First-principles data

monoclinic InGaZnO4 (indium gallium zinc oxide) (P2/m, monoclinic), Si_Ga–Va_Zn complex, row-ordered Ga/Zn, charge state -1 / r2SCAN (remark: such values missed their lab check) / initial-state chemical shift of the oxygen 1s binding energy for one atom 1.1 Å from the centre of the defect, referenced to the perfect lattice -0.72 eV / initial-state chemical shift of the O 1s binding energy with respect to the defect-free host, averaged over 2 atoms located 2.4 Å from the center of the defect 0.11 eV / initial-state chemical shift of the oxygen 1s binding energy for one atom 2.5 Å from the centre of the defect, referenced to the perfect lattice -1.07 eV / initial-state chemical shift of the oxygen 1s binding energy for one atom 2.8 Å from the centre of the defect, referenced to the perfect lattice -1.18 eV / initial-state chemical shift of the oxygen 1s binding energy for one atom 3.1 Å from the centre of the defect, referenced to the perfect lattice -0.79 eV / O 1s binding energy shift from the defect-free crystal in the initial-state approximation, for one atom 3.2 Å from the defect centre (lower value of 2 site types at this distance) -0.90 eV
reaction Ir(CO)3⁺(g) → Ir(CO)2(g) + CO⁺(g) / ωB97M-V//ωB97X-D3(BJ) (remark: not checked against measurements) / dissociation energy at 0 K 7.88 eV
gaseous Bi(OH)2⁻, singlet, anion of: dihydroxobismuth / ωB97X-D3(BJ) / net atomic charge of bismuth in the Hirshfeld scheme -0.26 e / q_Hirshfeld per OH ligand -0.37 e
dangling bond on a Ge atom back-bonded to two Ge and one Si, near the interface between SiO2 and unstrained Si0.25Ge0.75(001), depth in Si0.25Ge0.75 = 0.5 Å, relative to interface 2 / HSE06 (remark: one site in one model; this method failed its lab check on Si and SiC) / effective correlation energy U for defect charge q = 0 0.55 eV
α-quartz SiO2 (P3221), S on O's site next to interstitial H, charge -1, C1 symmetry / r2SCAN / d(H–Si) at the defect 1.482 angstrom / total magnetic moment (spin contribution) 0 μ_B
oxygen vacancy with incorporated nitrogen near the interface between amorphous HfO2 and the amorphous In2O3 beneath it, in the amorphous HfO2, 5.4 Å away from interface 1 / r2SCAN (remark: one site in one model; a metastable level in HSE06; includes a wider rearrangement of the stack; the same calculation in HSE06 missed its lab check) / +3/+2 trap level above the valence band edge of amorphous In2O3 0.80 eV / +2/+1 trap level above the valence band edge of amorphous In2O3 0.74 eV
methyl-terminated OSG (SiCOH) with Me/Si ≈ 0.33 (Si30C10O55H30 cell), reaction Si-CH3 + H2 → Si-H + CH4 of one molecule with one Si-CH3 bond, attack at the Si of one SiO3C1 unit, 1.84 Å bond taken as typical, leaving C attached to 3 H and 1 Si at 111°, 111° and 111° to this bond / PBE0-D3(BJ) on r2SCAN+rVV10 geometries (remark: barely checked against measurements; the glass is a bond-switching model; other bonds change too; probably about 0.2 eV too low, to judge by coupled cluster on molecules) / ΔE‡ (relative to the separated gas molecule and glass) 2.94 eV / reaction barrier measured from the molecule's most stable state beside the bond 3.01 eV
InAs (F-43m) at 6.25% Ge occupancy of the As site (1.1×10²¹ Ge atoms per cm³), periodic doping, neutral charge state, lattice vectors held at pristine r2SCAN+rVV10 values, SOC off / TASK on r2SCAN geometries (remark: not checked against measurements) / distance of EF below the VB edge 0.254 eV / E_CBM − EF 0.876 eV
In-Ga-O in the amorphous phase (In:Ga at. ratio 1:1), Ga atom (bonded to 5 O; 3.68 Å from the defect) at interstitial H (charge -1; as a hydroxyl; nearest metals Ga at 2.5 Å, In at 2.6 Å, Ga at 2.8 Å, In at 3.2 Å and In at 3.3 Å) / HSE06 on r2SCAN geometries (remark: such values missed their lab check; a learned potential made the glass; metals trap two of the electrons, and in HSE06 such forms are almost never as stable as charge +1) / nuclear quadrupole coupling constant C_Q of ⁷¹Ga 17.3 MHz
the aqueous oxidation of the Si-Sn bond of SiF3-SnH3 (a cluster model of SiGeSn) by HO2⁻, 3 further explicit waters, etchant at 1 mol/L, multistep oxidation / LC-ωPBE-D3(BJ)/SMD//B3LYP-D4 (remark: this method missed its lab check; in ωB97M-V/SMD it lies below a neighboring minimum, so is no barrier from that side) / ΔG(isolated reactants → H-transfer TS4) at 25 °C -32.3 kJ/mol
a-In–Ga–Zn–O with cation ratio In:Ga:Zn = 2:2:1, O atom (bonded to 1 In, 1 Ga and 1 Zn at 1.85 to 2.08 Å), no defects, quench #4 / r2SCAN with semicore states (remark: such values missed their lab check; a learned potential made the glass) / C_Q(¹⁷O) 4.94 MHz
P42/mnm SnO2 containing 8.6×10²⁰ Mo atoms/cm³ in place of 3.12% of the Sn atoms, periodically repeated neutral dopants, lattice constants fixed at the undoped r2SCAN values, no SOC / TASK on r2SCAN geometries (remark: not checked against measurements) / calculated mean energy of the second-lowest majority-spin Mo d level in the gap (above the valence band edge) 2.52 eV / calculated bottom of the second-lowest majority-spin Mo d level in the gap (above the valence band edge) 2.51 eV / calculated top of the second-lowest majority-spin Mo d level in the gap (above the valence band edge) 2.53 eV / filling of the second-lowest majority-spin Mo d level in the gap 100 % / share on Mo of the second-lowest majority-spin Mo d level in the gap 72 %
isolated Ru⁰–Os⁰ atom pair, lowest electronic state found, relative to the separated-atom limit / scalar-relativistic Hartree-Fock (remark: not checked against measurements) / potential energy of interaction with the atoms 0.9 Å apart 395.4 eV / potential energy of interaction with the atoms 1 Å apart 236.3 eV
In-Zn-O in the amorphous phase (In:Zn at. ratio 2:1), O atom (bonded to 4 In; 2.71 Å from the defect) at an O vacancy holding one H (charge +1; as H on metal; the missing O was bonded to 4 In; nearest metals In at 2.1 Å, In at 2.2 Å, In at 2.6 Å, In at 3.0 Å and In at 3.5 Å) / LAK on r2SCAN geometries (remark: such values missed their lab check; a learned potential made the glass) / C_Q(¹⁷O) -2.04 MHz
dissociative electron capture by gaseous HCN to give CH⁻ and atomic nitrogen, parent molecule: hydrogen cyanide / B2GP-PLYP-D3(BJ)//ωB97X-D3(BJ) (remark: not checked against measurements) / 0 K thermochemical limit for the reaction 8.41 eV
aqueous cleavage of the Al-O bond of [Al(OH)3-OSi(OH)3]⁻ (a cluster model of a silicate of Al) by H2O2 (keeping its O-O bond), 3 additional explicit H₂O, etchant at 1 mol L⁻¹, path starting with binding of the new group at the metal center / r2SCAN-D4/SMD//B3LYP-D4 (remark: this method missed its lab check; the metal has fewer neighbors than in many solids, so may react far more easily than its film; the metal may hold too few waters; ωB97M-V's barriers on metals are below measured ones; forms with a further bridge, which can be much lower, were left out) / largest free energy barrier at 25 °C measured from the reactants or any preceding minimum 57.9 kJ/mol / lg(k/s⁻¹) per bond from Eyring theory at 25 °C and c(etchant) = 1 mol/L 2.6